Simulation summary

trigonal TiCo2NiSi5 in P3m1, trigonal (+0.8% [11-20] uniaxial strain) was studied in GFN1-xTB (tight binding), where its volume equals 14 Å³ per atom.
In2Al2NAs3 in Pmm2 (+1% uniaxial strain along [001]) was studied in MACE-MPA-0 (machine-learned potential), where its volume equals 22 Å³ per atom.
orthorhombic Sn2Si4C5Ge in Pmm2, orthorhombic (under 5 GPa) was studied in DFT-PBEsol, where its volume equals 13 Å³ per atom.
Within MS-B86bl, rocksalt tin monophosphide is found to have a volume of 21 Å³ per atom.